Simulation summary

compound & symmetry & system & functional & result \\
\hline
orthorhombic MnLiPO & Pmma & - & PBEsol & average volume per atom 12.6 Å3/atom \\
Ga4Al2As3Sb3 & P3m1 & +1.5% biaxial strain in the (0001) plane & r2SCAN & strain-induced change in total energy 4.732 meV/atom; mean in-plane stress σ$_{∥}$ (positive = tensile) 1.971 GPa \\
rhombohedral Rb$_2$KAg$_3$Sb$_2$ & R$\bar{3}$m & - & r2SCAN & length of lattice vector a 6.355 angstrom; c-axis length 22.91 angstrom; density 4.830 g/cm^3; mean nearest-neighbour (NN) spacing 3.122 angstrom \\
trigonal Tl$_{2}$PdF$_{6}$ & P$\bar{3}$m1 & - & r2SCAN & elastic tensor component C$_{13}$ 24.11 GPa; elastic tensor component C$_{33}$ 43.51 GPa; elastic tensor component C$_{44}$ 12.67 GPa; ν$_{VRH}$ 0.338; polycrystalline longitudinal elastic wave velocity v$_{l}$ 2.647 km s⁻¹; transverse elastic wave velocity in the polycrystal 1.311 km s⁻¹ \\